DFT results

r²SCAN+rVV10 predicts that La$_8$P$_3$OS$_4$ in R$\bar{3}$m has a reflectance at a wavelength of 450 nm of 24 %, a reflectance at a wavelength of 550 nm of 14 %, a reflectance at a wavelength of 633 nm of 6 % and a reflectance at a wavelength of 650 nm of 5 %.
r²SCAN+rVV10 shifted to the HSE06 gap predicts that UBaRbSe$_4$ in I4mm has a refractive index for 589 nm light polarised normal to the c axis of 3.67 and a refractive index n$_c$ at 589 nm of 2.85.
r²SCAN+U gives VInNa$_2$F$_8$ in Cmmm a formation energy from the elements of -3.02 eV per atom.
r2SCAN meta-GGA gives Mg2Cu2Si in C2/c a free-carrier plasma energy without interband screening of 4.77 eV, a minimum principal-axis bare plasma energy ħω_p,min of 4.50 eV, a lowest plasmon energy ħω_pl of 14.31 eV, a Q$_{LSP}$ (−ε′/ε″) at 633 nm of 0.19, a solar absorptance α$_s$ (opaque) of 34 % and a fraction of daylight transmitted by a 10-nm-thick film of 17 %.
r2SCAN meta-GGA gives PtRbCsF$_6$ in P$\bar{3}$1c a volume per atom of 21.4 Å^3/atom.
r²SCAN+rVV10 gives InY$_2$Se in Cmcm a L* of 70, a color coordinate a* of -3, a CIELAB b* of 9 and a chroma (C*$_{ab}$) of 10.
r2SCAN meta-GGA gives SnRh$_5$Mg$_6$ in Immm a 4d-projected electron count per Rh site in the occupied bands of 8.9, an occupied Rh 4d band centre relative to E$_F$ of -2.10 eV, a 5s-projected electron count per Sn site in the occupied bands of 1.6, an occupied Sn 5s band centre relative to E$_F$ of -8.24 eV, a 5p-projected electron count per Sn site in the occupied bands of 3.5 and an occupied Sn 5p band centre relative to E$_F$ of -3.62 eV.
r²SCAN+rVV10 shifted to the HSE06 gap gives Na$_3$Bi (trisodium bismuthide) in P$\bar{3}$c1 a refractive index for 589 nm light polarised normal to the c axis of 3.85 and a refractive index n$_c$ at 589 nm of 4.59.
r2SCAN meta-GGA gives Sr$_{13}$Ba$_2$ in P$\bar{1}$ a NN Sr–Sr separation of 4.15 Å and a shortest Ba–Sr distance of 4.17 Å.
r²SCAN+rVV10 shifted to the HSE06 gap gives Am$_2$Cs$_5$S$_4$ICl$_8$ in Immm an index of refraction for a-polarized light (589 nm) of 1.59, a n$_b$(589 nm) of 1.98 and a refractive index n$_c$ at 589 nm of 1.44.
r2SCAN meta-GGA predicts that EuB$_2$H$_6$ in C2/m has an energy above hull (E$_{hull}$) of 14 meV per atom, an E$_{coh}$ of 3.60 eV per atom and a volumetric mass density of 3.89 g/cm³.
r²SCAN+rVV10 gives C$_6$H$_{18}$Cl$_4$P$_2$Si in P2$_1$/c a theoretical band gap of 4.73 eV.